{"compound": "cubic perovskite SnHfO₃", "system": "P = 3 GPa", "method": "PBEsol", "a [angstrom]": 4.073, "density ρ [g/cc]": 8.486, "average nearest-neighbour interatomic distance [angstrom]": 2.205}
{"compound": "SiGe₅P₈", "space_group": "Pm", "method": "PET-OMat-S (machine-learned potential)", "remark": "without LO-TO splitting", "maximum zone-center phonon frequency (no LO-TO splitting) [cm^-1]": 486}
{"compound": "InHF₂", "space_group": "P4/mmm", "method": "PBE", "electron effective mass [m₀]": 0.29}
{"compound": "CuAu-ordered InGaP₂", "space_group": "P4̄m2", "method": "PBEsol", "Voigt–Reuss–Hill shear modulus [GPa]": 40.49, "modulus of elasticity (Hill average) [GPa]": 102.8, "single-crystal elastic constant C11 [GPa]": 135.8, "single-crystal elastic constant C12 [GPa]": 30.07, "single-crystal elastic constant C13 [GPa]": 56.53}
{"compound": "CsMgFeF6", "space_group": "Imma", "method": "PBE+U", "a [angstrom]": 7.358, "unit cell dimension b [angstrom]": 7.491, "lattice parameter c [angstrom]": 10.51}
{"compound": "Sr2HfTaO6", "space_group": "C2/m", "method": "PBE", "DOS near EF (about ±0.2 eV) [states/eV per atom]": 0.225}
{"compound": "ZrCo6Ge6", "space_group": "P6/mmm", "method": "PBEsol", "DOS near EF (about ±0.4 eV) [states/eV per atom]": 0.786}
{"compound": "Hg₅STe₄", "space_group": "R3m", "method": "PBE", "density ρ [g/cc]": 7.366, "average nearest-neighbour interatomic distance [angstrom]": 2.794, "a [angstrom]": 4.621, "lattice parameter c [angstrom]": 56.52, "mean Hg-site bond distance (CN = 4) [angstrom]": 2.831}